Crystal, Space group, Functional, Energy of formation [eV/atom]
Sr(N3)F, P-6m2, PBE0, -1.24
TlVTeO6, Ima2, r²SCAN+U, -1.61
ordered In0.5Ga0.5P, Pna21, r2SCAN, -0.43
Cu4Co3AlO8, R-3m, r²SCAN+U, -1.39
Fr2CsH3, P-3m1, r2SCAN, -0.21
L12 ZrIr3, Pm-3m, r2SCAN, -0.80
CoRu3Sb9Te3, R3, r2SCAN, -0.26
TiRuIr6, Fm-3m, r2SCAN, -0.42